Simulation summary

r²SCAN on HSE06 geometries run on baddeleyite-type HfO2, tantalum substitutional on hafnium adjacent to a silicon substitutional on hafnium, charge 0, spin 1/2, about C1 symmetry, nucleus: O with 3 Hf at 2.06 to 2.14 Å, 2.72 Å from the atom with the most spin finished: eQV_zz/h at the ¹⁷O nucleus = -0.97 MHz, net spin within the atom's Voronoi cell = 0.037 electrons